First-principles data

## OH-terminated α-cristobalite SiO$_2$(101) with 4.9 single Si-OH groups per nm², band of the rock of CH3 bonded to N (mixed with the rock of CH3 bonded to C; the lower in wavenumber of 2 such; 2 modes per cell) at the reacting site before the step O-Hf(NEtMe)(OH)2* + H2O → O-Hf(OH)3* + HNEtMe (earlier: Hf(NEtMe)4 binds at O-H and loses NEtMe as HNEtMe, then H2O replaces the grafted group's NEtMe with OH, releasing HNEtMe (twice)), 1.6 nm² cell
rev-vdW-DF2 results
remark: not checked against measurements
infrared intensity (per cell, field normal to the surface): 4.1 km/mol